Calculated properties

Within DFT (r2SCAN), HgSi2O5 (space group P21/c) is found to have a G of 16 GPa and a tensile modulus of 38 GPa.